Computed values

bond-breaking step Rh(CH2CHCH2)3* → Rh(CH2CHCH2)2(CH2CHCH)* + H* on hydrogen-precovered rhodium (211), 11.2 H nm⁻², surface cell area 1.78 nm² by RPBE//rev-vdW-DF2 (remark: any barrier to entering the layer is left out; only an estimate, as no saddle converged) => energy of the transition state relative to the gas-phase reactant 0.81 eV
the reaction CH3OH* → CH3* + OH* on Ir(211) precovered with 1.6 hfac per nm², 1.82 nm² cell, hfac: hexafluoroacetylacetonate by optB88-vdW//rev-vdW-DF2 (remark: the same calculation in rev-vdW-DF2 missed its lab check on clean surfaces' barriers; any barrier to entering the layer is left out) => energy of the transition state relative to the gas-phase reactant 0.11 eV
reaction MoCp2Cl2* → Mo(cyclo[CCHCHCHCH])CpCl2* + H* on Mo(110) precovered with 6.8 Cl per nm², surface cell area 1.75 nm² by RPBE//rev-vdW-DF2 (remark: any barrier to entering the layer is left out) => energy of the transition state relative to the gas-phase reactant 1.72 eV
the reaction HCOOH* → HCO* + OH* on Ru(0001) precovered with 9.8 O per nm², 1.02 nm² cell by rev-vdW-DF2 (remark: this method missed its lab check on clean surfaces' barriers; the barrier may be too high, as the path starts above the reactants' lowest state; the layer rearranges into a higher form than its reference, and a lower one may exist; any barrier to entering the layer is left out) => energy of the transition state relative to the gas-phase reactant -0.06 eV